Computed values

BAlN2 (Pmn21); HSE06@PBE; calculated E_gap 5.56 eV
ordered Hf₀.₅Ti₀.₅O₂ (P2₁/m); GGA-PBEsol; minimum nearest-neighbour distance 1.786 Å
NiIrCo₂Si₄ (Pm); GGA-PBE; average DOS within approximately ±0.4 eV of the Fermi level 0.420 states/eV per atom
SnWO4 (I41md); r²SCAN; mass density 8.451 g/cm³; nearest-neighbor distance averaged over all atoms 2.005 Å; unit-cell edge length a 6.656 Å; lattice parameter c 6.502 Å; mean Sn–neighbor distance (6 nearest neighbors) 2.125 Å; mean W–neighbor distance (6 nearest neighbors) 2.003 Å
AuPd(110) (P4/nmm), slab thickness = 8.1 Å; RPBE; electron work function 5.03 eV
Be2Ta (Fd-3m); r²SCAN; unit-cell edge length a 6.510 Å; vs experiment: a = 6.507 Å (C15)
AlInO₃ (Imma); SevenNet-l3i5 (machine-learned potential); volume 10.3 A^3/atom
Na₃PN₂O₆(010) (Imm2), slab thickness = 5.2 Å; revPBE (remark: doubtful: it includes the strain energy of another functional's geometry); surface energy γ 0.20 J/m2
ordered Cd₀.₅Hg₀.₅Se(112̄0) (P3m1), slab thickness = 8.7 Å; PET-OMAD-S (machine-learned potential); surface energy γ 0.22 J/m2
W₂TaHfO₈ (P1̄); optB88-vdW (remark: doubtful: the cell and its end members may not have kept one structure); energy relative to the composition-weighted average of HfW₃O₈ and HfTa₃O₈ in their C2/m forms 0.640 meV atom⁻¹
Mo₂WN₃(112̄0) (P6̄m2), slab thickness = 8.5 Å; GGA-PBEsol; nearest-neighbor distance averaged over all atoms 2.098 Å; film thickness (nucleus to nucleus) 7.005 Å; minimum nearest-neighbour distance 2.053 Å
In2SeS, Br substituting for Se in a sheet, 1 in 9; WC (remark: doubtful); electron work function 4.20 eV
RbKCu2O4 (Amm2); MACE-MPA-0+D3(BJ) (machine-learned potential) (remark: doubtful: it relaxed to a cell whose proportions differ from the given one's by over 8%); B0 39 GPa
ordered Na₀.₅Li₀.₅C (Imm2), Ca(Li), 1 out of 8; GGA-PBE (remark: doubtful); total spin moment per cell 0.111 μ_B; largest local magnetic moment (spin contribution) 0.006 μ_B
Li4La4SiGe5 (Cm); PET-MAD-S 1.6 (machine-learned potential); volume 21.7 A^3/atom
chromium silicon tritelluride (CrSiTe₃), neutral Si(Cr) in a sheet, 30-atom supercell, elemental reference states; LDA (remark: doubtful: it includes the strain energy of another functional's geometry); formation energy 0.14 eV